According to r²SCAN, an Os₂TaAl(110) slab [Fm3̄m, No. 225] has a WF of 4.8 eV.
At the r²SCAN level, a Ca₂Y₃Ge₃(101̄1) slab [P6₃/mcm, No. 193] shows a WF of 3.4 eV.
At the r²SCAN level, a UTaN₃(100) slab [Pnma, No. 62] shows a WF of 4.0 eV.
According to r²SCAN, a Pt₃InSn₅(201) slab [C2/m, No. 12] has a WF of 4.3 eV.